{"formula": "monoclinic I2Br", "sg": "C2", "case": "uniaxial strain ε = +3% along [010]", "xc": "r²SCAN+D3(BJ)", "length of lattice vector a [Å]": 7.007, "length of lattice vector b [Å]": 5.734, "cell parameter along the c axis [Å]": 12.56, "theoretical density [g/cm3]": 4.516, "average distance from each atom to its closest neighbor [Å]": 2.760, "minimum first-shell coordination distance d_min of Br [Å]": 2.716}